Computed values

* Co$_{4}$MgLa in F$\bar{4}$3m, (100) facet: r2SCAN meta-GGA surface energy σ 1.16 J/m²
* Zn$_{3}$Ir$_{2}$Ru$_{2}$Mo$_{3}$ in C2/m: r2SCAN meta-GGA formation enthalpy -0.15 eV atom⁻¹
* GaDy$_{3}$O$_{6}$ in Cmc2$_{1}$, (110) facet: r2SCAN meta-GGA (remark: 4f levels left out) E$_{vac}$ − E$_{VBM}$ 5.62 eV
* delafossite RhAgO$_{2}$: r2SCAN meta-GGA density 7.91 g/cm3, energy above the convex hull of competing phases -1 meV per atom, cohesive energy (E$_{coh}$) 4.22 eV atom⁻¹
* Ca3TeSeS in P63mc, hexagonal: r2SCAN+rVV10 shear modulus 35 GPa, elastic modulus 86 GPa
* Mg$_{7}$Sc$_{2}$ in R3m, $\mathrm{H_{i}}$: r2SCAN meta-GGA change in total magnetic moment of the cell on adding one H atom 0.00 μ_B
* Nb$_{3}$Ru$_{7}$O$_{20}$ in Pmmn: r2SCAN meta-GGA formation enthalpy -1.72 eV atom⁻¹
* BaGa4O7 in P63/m: HSE06 hybrid DFT calculated E$_{g}$^dir 4.95 eV, calculated band gap in the presence of spin-orbit coupling 4.89 eV
* Pt$_{6}$Pd$_{9}$Cs$_{2}$Te$_{30}$ in P$\bar{3}$1m: r2SCAN meta-GGA B$_{0}$ 48 GPa
* Sc3Co2Si3 in Cmcm: r2SCAN meta-GGA average volume per atom 15.6 Å³ per atom
* GaZn$_{3}$Mo$_{6}$N$_{2}$ in R32: r2SCAN meta-GGA net spin moment 0.00 Bohr magnetons per atom
* Cd$_{2}$MgSe$_{2}$S in Cmc2$_{1}$: DD-RSH-CAM with spin-orbit coupling calculated energy band gap 3.03 eV
* Ta4SeS in P4/nmm, (001) surface: DFT-LDA surface energy σ 0.16 J/m²
* ZnGa14GeN16 in P-42m: r2SCANh average volume per atom 11.3 Å³ per atom
* PaNdO$_{4}$ in I4$_{1}$/amd: r2SCAN meta-GGA average volume per atom 13.7 Å³ per atom
* V$_{4}$CuCa$_{7}$O$_{12}$ in P3m1: HSE06 hybrid DFT calculated energy band gap 1.95 eV
* HgCu$_{7}$TeI$_{7}$ in R3m: r2SCAN meta-GGA formation enthalpy -0.17 eV atom⁻¹
* Ga$_{2}$BeO$_{4}$ in Pnma: r2SCAN meta-GGA ion-clamped dielectric constant (r²SCAN) 3.63
* K2Ba(VO)2(P2O7)2 in Cm: r2SCAN+U B$_{0}$ 52 GPa
* BaMg3GeN4 in I4/m: DD-r2SCANH with spin-orbit coupling smallest vertical gap relative to the band gap E$_{g}$, both from DD-r2SCANH 0.00 eV
* Pt$_{2}$Os$_{7}$Mo$_{6}$N$_{3}$ in Cm: r2SCAN meta-GGA net spin moment 0.00 Bohr magnetons per atom
* Pt$_{3}$Mo$_{8}$Ti$_{11}$Sc$_{2}$B$_{24}$ in Pmmm: r2SCAN meta-GGA formation enthalpy -0.91 eV atom⁻¹
* Co4GeC13O13 in P-1: r2SCAN+rVV10 net spin moment 0.00 Bohr magnetons per atom
* HfGaSe$_{3}$ in R$\bar{3}$: r2SCAN+rVV10 B$_{0}$ 36 GPa
* Rb4MgW2O6F6 in R-3m: HSE06 hybrid DFT calculated E$_{g}$^dir 5.52 eV, calculated band gap in the presence of spin-orbit coupling 5.42 eV
* BeNiCoSi in P2$_{1}$: r2SCAN meta-GGA average volume per atom 10.0 Å³ per atom
* Cu$_{6}$Hf$_{16}$Y$_{2}$La$_{2}$Ca$_{8}$BaTe$_{12}$Se in P4/mmm: r2SCAN meta-GGA formation enthalpy -1.05 eV atom⁻¹
* CaSrBaH$_{2}$S$_{2}$ in I4mm: r2SCAN meta-GGA net spin moment 0.00 Bohr magnetons per atom
* TaGaCd$_{2}$N$_{4}$ in I$\bar{4}$2m: r2SCAN meta-GGA net spin moment 0.00 Bohr magnetons per atom
* Ba16CrV7F48 in P-1: r2SCAN+U average volume per atom 17.2 Å³ per atom
* Sc$_{5}$Zr$_{11}$HgB$_{30}$Bi in P3m1: r2SCAN meta-GGA equilibrium crystal shape (ECS) flatness 9.73, relative area of the most exposed facet family in the Wulff construction 84 %, Wulff-shape surface energy Σγ_hkl A$_{hkl}$/ΣA_hkl 0.76 J/m²
* Na2BiCu4O8 in Ibam: r2SCAN meta-GGA energy above the convex hull of competing phases 38 meV per atom